ωB97X-D3(BJ) run on gas-phase reaction between Sc(N(CH₃)₂)3 and Si₂H₆ that forms ScH(N(CH₃)₂)2 and CH₃N(CH₃)SiH₂SiH₃ finished: activation entropy ΔS‡ at 298 K and 1 bar for the singlet pathway from isolated reactants = -169.3 J/(mol K), vibrational zero-point component of Δ‡H on the singlet PES referenced to the separated reactants = 7.3 kJ mol⁻¹
ωB97X-D3(BJ) run on the gas-phase insertion Pt(CH3)3Cp + SiHCl → Pt(SiHClCH3)(CH3)2Cp finished: activation entropy ΔS‡ at 298 K and 1 bar for the singlet pathway from isolated reactants = -202.1 J/(mol K), vibrational zero-point component of Δ‡H on the singlet PES referenced to the separated reactants = 9.6 kJ mol⁻¹
ωB97X-D3(BJ) run on gas-phase proton-transfer reaction BCl₂OCH₃ + CH₃OH → BCl(OCH₃)₂ + HCl finished: activation entropy ΔS‡ at 298 K and 1 bar for the singlet pathway from isolated reactants = -170.8 J/(mol K), vibrational zero-point component of Δ‡H on the singlet PES referenced to the separated reactants = -1.7 kJ mol⁻¹
ωB97X-D3(BJ) run on the gas-phase abstraction Ti(CH3)Cl3 + SiH3 → Ti(CH3)Cl2 + SiH3Cl finished: doublet TS entropy relative to isolated reactants (T = 298 K, p = 1 bar) = -152.1 J/(mol K), zero-point energy correction to the activation enthalpy from separated reactants (doublet pathway) = 8.9 kJ mol⁻¹